{"formula": "amorphous SiO2 with 4.1 OH per nm²", "case": "reaction O-[C5H15N2Si]* + Hf(NMe2)4 → O-Hf(NMe2)3* + [C5H15N2Si]NMe2 (Hf(NMe2)4 = tetrakis(dimethylamido)hafnium) at a full inhibitor layer of tris(dimethylamino)(methyl)silane (bound by SiMe(NMe2)3 + H* → SiC5H15N2* + C2H7N; 1.4 per nm²), less one molecule per cell,, 1.45 nm² cell, gas at 10 Pa", "xc": "transition-state theory on HSE06-D3(BJ)//r²SCAN+rVV10", "remark": "not checked against measurements; one patch of a glass that a learned potential made; the slab has a lower form; with estimated vibrations", "log10 of the net rate per site in s⁻¹ at 150 °C, for this reaction in the absence of competing ones": -14.1, "log10 of the net rate per site in s⁻¹ at 250 °C, for this reaction in the absence of competing ones": -12.4, "log10 of the net rate per site in s⁻¹ at 350 °C, for this reaction in the absence of competing ones": -11.2}
{"formula": "amorphous Si3N4 with 4.3 NH2 and 4.3 NH per nm²", "case": "reaction N-H* + Hf(MeCp)2Me(OMe) → N-Hf(MeCp)2(OMe)* + CH4 (Hf(MeCp)2Me(OMe) = methoxo(methyl)bis(methylcyclopentadienyl)hafnium) at a full inhibitor layer of butanal (bound by butanal → C4H8O*; 0.9 per nm²), 1.16 nm² cell, gas at 10 Pa", "xc": "transition-state theory on rev-vdW-DF2//r²SCAN+rVV10", "remark": "not checked against measurements; its edge-sharing tetrahedra may be unusually reactive; one patch of a glass that a learned potential made; the slab has a lower form; with estimated vibrations", "log10 of the net rate per site in s⁻¹ at 150 °C, for this reaction in the absence of competing ones": -5.2, "log10 of the net rate per site in s⁻¹ at 250 °C, for this reaction in the absence of competing ones": -5.0, "log10 of the net rate per site in s⁻¹ at 350 °C, for this reaction in the absence of competing ones": -4.8}